Computed values

LAK ΔSCF on r2SCAN geometries run on amorphous InGaZnO4 (cooled at 270 K/ps), Zn atom (with a share of the trapped electrons; neighbours O at 1.97, 2.26, 2.29 and 2.47 Å; nearest metal In at 2.60 Å; 1.82 Å from the defect) at an O vacancy (charge 0; the missing O was bonded to 2 In, 1 Ga and 1 Zn; nearest metals Zn at 1.8 Å, In at 1.9 Å, In at 2.7 Å, Ga at 3.3 Å and Ga at 3.5 Å) (remark: not checked against measurements; a learned potential made the glass; includes a lasting rearrangement of the glass) finished: ΔBE(Zn 2p) relative to the Zn mean in the defect-free film = 0.28 eV